Within PBEsol, Hf$_{5}$Ni$_{7}$Cu$_{5}$Al$_{3}$ (No. 160) is found to have a total magnetic moment per atom of 0.00 μB per atom.